Calculated properties

[DD-PBE0 on HSE06 geometries] 4H-SiC in P63mc, Al on Si's site next to Al on Si's site, 4H polytype, charge -1, spin 1/2, on the hexagonal site of Si and the hexagonal site of Si, about Cs symmetry, nucleus: C with 4 Si at 1.87 to 1.89 Å, 2.99 Å from the atom with the most spin, mean of 2 alike: isotropic ¹³C hyperfine coupling a = 1.36 MHz, axial ¹³C hyperfine coupling b (A∥ = a + 2b) = 2.56 MHz, net spin on the atom (in its Voronoi cell) = 0.021 electrons